Calculated properties

* Cd4HgS2SeTe2 (#8): HSE (remark: doubtful: it includes the strain energy of another functional's geometry) formation energy referenced to the Cm phases of Cd4HgS2Se3 and Cd4HgS2Te3 -0.079 meV per atom